Calculations on an O atom (bonded to 2 In and 1 Ga; 3.28 Å from the defect) at interstitial H (charge +1; as a hydroxyl; nearest metals Zn at 2.4 Å, In at 2.6 Å, In at 2.9 Å, In at 3.1 Å and Ga at 3.2 Å) in amorphous InGaZnO4 with a low mass density of 5.24 g cm⁻³ with LAK on r2SCAN geometries (remark: such values missed their lab check; a learned potential made the glass) yield a ¹⁷O quadrupolar coupling constant C_Q of 5.01 MHz.